* MgNi₃As₂ (space group C2/m): r2SCAN meta-GGA Ni 3d PDOS at EF (states/eV/Ni atom) 0.59, As 4s PDOS at EF (states/eV/As atom) 0.035, As 4p PDOS at EF (states/eV/As atom) 0.34
* Ba₄Sr₃ (space group P6/mmm): r2SCAN meta-GGA Ba 5d PDOS at EF (states/eV/Ba atom) 0.64, Sr 4d PDOS at EF (states/eV/Sr atom) 0.73
* Eu₅Si₃H (space group I422): r2SCAN meta-GGA Eu 5d PDOS at EF (states/eV/Eu atom) 0.30, Eu 4f PDOS at EF (states/eV/Eu atom) 1.28, Si 3p PDOS at EF (states/eV/Si atom) 0.47, H 1s PDOS at EF (states/eV/H atom) 0.008
* Ba₃SnO (space group Imma): r2SCAN+rVV10 Ba 5d PDOS at EF (states/eV/Ba atom) 0.029, Sn 5s PDOS at EF (states/eV/Sn atom) 0.00, Sn 5p PDOS at EF (states/eV/Sn atom) 0.016, O 2p PDOS at EF (states/eV/O atom) 0.00
* Dy8Rh5C12 (space group C2/m): r2SCAN meta-GGA Dy 5d PDOS at EF (states/eV/Dy atom) 0.23, Rh 4d PDOS at EF (states/eV/Rh atom) 0.24, C 2p PDOS at EF (states/eV/C atom) 0.11
* NbWMo2B4 (space group Amm2): r2SCAN meta-GGA Nb 4d PDOS at EF (states/eV/Nb atom) 0.50, W 5d PDOS at EF (states/eV/W atom) 0.68, Mo 4d PDOS at EF (states/eV/Mo atom) 0.70, B 2p PDOS at EF (states/eV/B atom) 0.086
* Cr4AuGaC2 (space group P-6m2): r2SCAN meta-GGA Cr 3d PDOS at EF (states/eV/Cr atom) 0.60, Au 5d PDOS at EF (states/eV/Au atom) 0.15, Ga 4s PDOS at EF (states/eV/Ga atom) 0.011, Ga 4p PDOS at EF (states/eV/Ga atom) 0.12, C 2p PDOS at EF (states/eV/C atom) 0.16
* Ta (space group P-421m): r2SCAN meta-GGA Ta 5d PDOS at EF (states/eV/Ta atom) 0.60
* Ca2Rh4Sn3Sb (space group P-4m2): r2SCAN meta-GGA Ca 3d PDOS at EF (states/eV/Ca atom) 0.34, Rh 4d PDOS at EF (states/eV/Rh atom) 0.44, Sn 5s PDOS at EF (states/eV/Sn atom) 0.052, Sn 5p PDOS at EF (states/eV/Sn atom) 0.39, Sb 5s PDOS at EF (states/eV/Sb atom) 0.031, Sb 5p PDOS at EF (states/eV/Sb atom) 0.46
* Ti₂Ni₁₂P₇ (space group P-6): r2SCAN meta-GGA Ti 3d PDOS at EF (states/eV/Ti atom) 1.08, Ni 3d PDOS at EF (states/eV/Ni atom) 0.37, P 3p PDOS at EF (states/eV/P atom) 0.18
* BaMgAuZn2 (space group Imm2): r2SCAN meta-GGA Ba 5d PDOS at EF (states/eV/Ba atom) 1.03, Au 5d PDOS at EF (states/eV/Au atom) 0.052, Zn 3d PDOS at EF (states/eV/Zn atom) 0.006
* Sc₅Ge₃ (space group P6₃/mcm): r2SCAN meta-GGA Sc 3d PDOS at EF (states/eV/Sc atom) 0.78, Ge 4s PDOS at EF (states/eV/Ge atom) 0.005, Ge 4p PDOS at EF (states/eV/Ge atom) 0.060
* SrYZn₁₀ (space group Pmmm): r2SCAN meta-GGA Sr 4d PDOS at EF (states/eV/Sr atom) 0.64, Y 4d PDOS at EF (states/eV/Y atom) 0.86, Zn 3d PDOS at EF (states/eV/Zn atom) 0.007
* Sc₄PdPt₂Au (space group R-3m): r2SCAN meta-GGA Sc 3d PDOS at EF (states/eV/Sc atom) 0.56, Pd 4d PDOS at EF (states/eV/Pd atom) 0.22, Pt 5d PDOS at EF (states/eV/Pt atom) 0.18, Au 5d PDOS at EF (states/eV/Au atom) 0.089
* Mg₂ZnGa₉ (space group P4/mmm): r2SCAN meta-GGA Zn 3d PDOS at EF (states/eV/Zn atom) 0.011, Ga 4s PDOS at EF (states/eV/Ga atom) 0.11, Ga 4p PDOS at EF (states/eV/Ga atom) 0.25
* Y₂InN (space group R-3m): r2SCAN meta-GGA Y 4d PDOS at EF (states/eV/Y atom) 0.76, In 5s PDOS at EF (states/eV/In atom) 0.034, In 5p PDOS at EF (states/eV/In atom) 0.39, N 2p PDOS at EF (states/eV/N atom) 0.051